Calculated properties

At the rev-vdW-DF2 level, (CH3)2NNH2* → CH3N(CH2)NH2* + H* on Mo(110) precovered with 5.3 Br/nm² (1.12 nm² cell) (remark: this method missed its lab check on clean surfaces' barriers; any barrier to entering the layer is left out) shows a saddle-point energy with respect to the gaseous reactant of -0.59 eV.

According to rev-vdW-DF2, the dissociation of adsorbed HCHO into adsorbed HCO and H on CH2CHCHCH2-precovered Ru(0001) (2.0 CH2CHCHCH2 per nm²) (1.02 nm² cell) (remark: this method missed its lab check on clean surfaces' barriers; any barrier to entering the layer is left out) has a saddle-point energy with respect to the gaseous reactant of -1.27 eV.

At the r2SCAN+rVV10//rev-vdW-DF2 level, the Ir(acac)3* → Ir(CH3C(O)CC(CH3)O)(acac)2* + H* step on iridium (211) bearing 1.1 adsorbed acetylacetonate per nm² (1.82 nm² cell, acac: acetylacetonate) (remark: the same calculation in rev-vdW-DF2 missed its lab check on clean surfaces' barriers; any barrier to entering the layer is left out) shows a saddle-point energy with respect to the gaseous reactant of -2.39 eV.

At the RPBE//rev-vdW-DF2 level, the reaction Cu(dmap)2* → Cu(CH3N(CH3)CH2C(CH3)O)(dmap)* + H* on Al-terminated θ-CuAl2(001) precovered with 2.7 CH3CH(CH2)CH3 per nm² (1.83 nm² cell, dmap: 1-dimethylamino-2-propoxide) (remark: the surface itself rearranges; the search may have missed a lower arrangement of the layer; any barrier to entering the layer is left out) shows a saddle-point energy with respect to the gaseous reactant of 1.37 eV.

According to rev-vdW-DF2, the reaction NiCp(NO)* → Ni(cyclo[CCHCHCHCH])(NO)* + H* on Ni/Si-terminated NiSi(111) precovered with 5.2 CH3 per nm² (1.16 nm² cell) (remark: this method missed its lab check on clean surfaces' barriers; the barrier may be too high, as the path starts above the reactants' lowest state; the layer rearranges into a higher form than its reference, and a lower one may exist) has a saddle-point energy with respect to the gaseous reactant of 1.02 eV and a TS energy shift, covered minus clean surface, gas-referenced of 2.13 eV.

At the optB88-vdW//rev-vdW-DF2 level, the reaction H2* → 2 H* on Rh(211) precovered with 7.5 O per nm² (1.07 nm² cell) (remark: the same calculation in rev-vdW-DF2 missed its lab check on clean surfaces' barriers; any barrier to entering the layer is left out) shows a saddle-point energy with respect to the gaseous reactant of -0.18 eV.

At the optB88-vdW//rev-vdW-DF2 level, oxygen transfer to the surface (WOF4* → WF4* + O*) on tetragonal WSi2(112) with Si termination and an initial Si adatom density of 14.5 nm⁻² (1.24 nm² cell) (remark: the same calculation in rev-vdW-DF2 missed its lab check on clean surfaces' barriers; the search may have missed a lower arrangement of the layer; only an estimate, as no saddle converged) shows a saddle-point energy with respect to the gaseous reactant of -0.37 eV.

At the rev-vdW-DF2 level, SiH4(a) → SiH3(a) + H(a) on Si-terminated t-MoSi2(112) predosed to a coverage of 9.7 F atoms/nm² (1.24 nm² cell) (remark: this method missed its lab check on clean surfaces' barriers; the barrier may be too high, as the path starts above the reactants' lowest state; the surface itself rearranges; the layer rearranges into a higher form than its reference, and a lower one may exist; may include a further rebuilding of the surface) shows a saddle-point energy with respect to the gaseous reactant of 0.77 eV and a TS energy shift, covered minus clean surface, gas-referenced of 0.54 eV.